Computed values

| compound | space group | functional | result |
|---|---|---|---|
| Ba2Au7Zn12 | P-6 | r2SCAN meta-GGA | states at the Fermi level per eV per atom of its element (Ba 5d) 0.50; states at the Fermi level per eV per atom of its element (Au 5d) 0.047; states at the Fermi level per eV per atom of its element (Zn 3d) 0.005 |
| La5Si2As2 | No. 64 | r2SCAN+rVV10 | states at the Fermi level per eV per atom of its element (La 5d) 1.08; states at the Fermi level per eV per atom of its element (La 4f) 0.081; states at the Fermi level per eV per atom of its element (Si 3p) 0.18; states at the Fermi level per eV per atom of its element (As 4s) 0.012; states at the Fermi level per eV per atom of its element (As 4p) 0.083 |
| Zr4MoZn3 | P4/mmm | r2SCAN meta-GGA | states at the Fermi level per eV per atom of its element (Zr 4d) 0.69; states at the Fermi level per eV per atom of its element (Mo 4d) 0.92; states at the Fermi level per eV per atom of its element (Zn 3d) 0.013 |
| Tl2Ra2Ca2Cu3O10 | No. 44 | r2SCAN+U | states at the Fermi level per eV per atom of its element (Tl 6s) 0.029; states at the Fermi level per eV per atom of its element (Tl 6p) 0.006; states at the Fermi level per eV per atom of its element (Ra 6d) 0.001; states at the Fermi level per eV per atom of its element (Ca 3d) 0.001; states at the Fermi level per eV per atom of its element (Cu 3d) 0.020; states at the Fermi level per eV per atom of its element (O 2p) 0.039 |